Simulation summary

When La6PdGa2(10-11) (P-62m) is calculated with r2SCAN meta-GGA, the E_surf is 0.91 J m⁻². We ran r2SCAN+rVV10 on K2BaGa4Si8Te24 (P422) and found that its magnetic moment per atom is 0.00 μ_B/atom. We ran HSE06 hybrid DFT on Pb2HfO6 (Pbcn) and found that its theoretical E_g is 2.11 eV. When Ni6TeO8 (Fm-3m) is calculated with r2SCAN+U, the magnetic moment per atom is 0.00 μ_B/atom.